DFT results

formula & space group & theory & remark & net moment [μB/atom] \\
\hline
Li2PdTe & #194 & r²SCAN+rVV10 & - & 0.0 \\
K4Ti3S14 & #15 & r²SCAN+rVV10 & - & 0.0 \\
AlNSCl3 & C2/m & HSE06+D3 & - & 0.0 \\
TeO2 & #113 & r²SCAN+D4 & - & 0.0 \\
La2I & #164 & PBEsol & the magnetic order is undecided & 0.2 \\
NbTe4 & #124 & r²SCAN+rVV10 & - & 0.0 \\
AsTeI & #164 & r²SCAN+rVV10 & - & 0.0 \\
chalcopyrite MgSiAs2 & - & HSE06 & - & 0.0 \\